Calculated properties

Pt2SeS [Fmmm] by DFT (LDA) => volume 19.3 Å³/atom